vdW-DF2 predicts that SrPd<sub>2</sub>Zn [C2/m, No. 12] has a density of states within about 0.4 eV of the Fermi energy of 0.335 states/eV per atom.
r²SCAN+D3(BJ)-ATM gives a neutral Zr vacancy (site 1 of 2) in Zr3In [I4/mmm] (36-atom cell) a density of states within about 0.4 eV of the Fermi energy of 0.930 states/eV per atom.
GGA-PBEsol gives a neutral vacant Pd site (site 1 of 5) in ZrPd<sub>14</sub>Sn [P4/mmm, No. 123] (32 atoms/cell) a density of states within about 0.4 eV of the Fermi energy of 1.009 states/eV per atom.
GGA-PBEsol predicts that a neutral Se vacancy in Sc2BiSe [R3m] (28-atom cell) has a density of states within about 0.4 eV of the Fermi energy of 0.722 states/eV per atom.